DFT results

Compound  Case  Functional  Remark  Result
a Ga vacancy near the interface of Si3N4 on the polar faces of Al0.25Ga0.75N  3.9 Å into the Al0.25Ga0.75N from interface 2, the N face, (000-1), of Al0.25Ga0.75N against Si3N4, at a site bonded to 4 N  TASK  one site in one model; a nearby site is lower; a lower state of another sort isn't counted; the defect moves or rebonds away from this site; not converged with the cell's size; the same calculation in HSE06 missed its lab check  effective Hubbard correlation energy U of the defect at charge -2 0.77 eV
an O vacancy near the interface of amorphous Al2O3 on bixbyite In2O3(001)  3.0 Å into the amorphous Al2O3 from interface 1, at a site bonded to 3 Al  r2SCAN meta-GGA  one site in one model; not converged with the cell's size; a lower structure may be missing; the same calculation in HSE06 missed its lab check  effective Hubbard correlation energy U of the defect at charge +1 -2.24 eV
vacancy on the Si site near the SiO2-on-4H-SiC(11-20) interface  interface 1, 2.3 Å deep in SiC (4H polytype), site with C coordination number 4  HISS  one site in one model; the defect moves or rebonds away from this site; a broken-symmetry spin state; the same calculation in HSE06 missed its lab check  effective Hubbard correlation energy U of the defect at charge -1 0.14 eV
O interstitial in amorphous In-Ga-Zn-O (In:Ga:Zn = 2:1:2)  site that relaxes to a peroxide ion in charge state 0, with one O bonded to Ga at 2.12 Å and In at 2.23 Å and the second O to Ga at 1.94 Å and Zn at 1.97 Å  r2SCAN meta-GGA  a learned potential made the glass; not checked against measurements, and a related check on crystals missed; a single hole may be bound too weakly; one site in one model; includes a lasting rearrangement of the glass  U_eff -0.25 eV
S on O's site near the interface of amorphous HfO2 on monolayer WS2  0.7 Å into the amorphous HfO2 from interface 1, at a site bonded to 2 Hf  HSE06+D3(BJ)  one site in one model; not converged with the cell's size; this method missed its lab check  effective Hubbard correlation energy U of the defect at charge +1 -0.86 eV
single aluminum vacancy near the interface of fully strained Al0.25Ga0.75N on (0001)-oriented GaN  1.6 Å deep on the Al0.25Ga0.75N side of interface 1 with Ga-polar (0001) GaN, 4 N neighbours  HISS  one site in one model; the defect moves or rebonds away from this site; a broken-symmetry spin state; the same calculation in HSE06 missed its lab check  effective Hubbard correlation energy U of the defect at charge +2 -1.24 eV; effective Hubbard correlation energy U of the defect at charge +1 1.11 eV
a-HfO2/a-Al2O3 interface with a nearby oxygen vacancy  at a depth of 5.0 Å in amorphous Al2O3 from interface 1, 3-fold coordinated by Al  r2SCAN meta-GGA  one site in one model; includes a wider rearrangement of the stack; a lower state of another sort isn't counted; not converged with the cell's size; an unsure charge correction; a lower structure may be missing; the same calculation in HSE06 missed its lab check  effective Hubbard correlation energy U of the defect at charge +1 -0.52 eV
vacant Si site near the interface between a SiO2 overlayer and Si0.75Ge0.25(110) constrained to the in-plane lattice of Si  8.7 Å into the Si0.75Ge0.25 from interface 1, site bonded to 4 Si  r2SCAN meta-GGA  one site in one model; a nearby site is lower; a lower state of another sort isn't counted; the same calculation in HSE06 missed its lab check  effective Hubbard correlation energy U of the defect at charge -1 0.12 eV
near-interfacial O_i defect in an a-HfO2/a-InGa3Zn2O8 stack  1.0 Å from interface 2 inside amorphous InGa3Zn2O8, coordinated by 1 Hf + 1 In + 2 O in the +2 charge state and by 2 Hf + 1 In in the -2 state  TASK  one site in one model; not converged with the cell's size; the same calculation in HSE06 missed its lab check  effective Hubbard correlation energy U of the defect at charge +1 1.31 eV
Ga_Al point defect close to the interface of amorphous Al2O3 on amorphous InGa3Zn2O8  at a depth of 0.3 Å in amorphous Al2O3 from interface 2, 4-fold coordinated by O  r2SCAN meta-GGA  one site in one model; involves a charge at which the stack's own anions bond to each other; the same calculation in HSE06 missed its lab check  effective Hubbard correlation energy U of the defect at charge +1 -0.08 eV
near-interfacial Ge_i defect in a heterostructure of HfO2/SiO2 on Si0.75Ge0.25(001) epitaxially strained to Si  2.3 Å into the amorphous SiO2 from interface 4, the lower (001) face of Si0.75Ge0.25 against SiO2, bonded to 3 O at charge +2, bonded to 1 H + 1 O + 1 Si at charge 0  HISS  one site in one model; the defect moves or rebonds away from this site; the same calculation in HSE06 missed its lab check  effective Hubbard correlation energy U of the defect at charge +1 -0.62 eV
Ga-on-As substitution close to the HfO2/GaAs(110) heterointerface  interface 1 (HfO2 on the upper (110) face of GaAs), 3.1 Å into GaAs, bonded to 4 Ga  r2SCAN meta-GGA  one site in one model; includes a wider rearrangement of the stack; not converged with the cell's size; the same calculation in HSE06 missed its lab check  effective Hubbard correlation energy U of the defect at charge +1 0.28 eV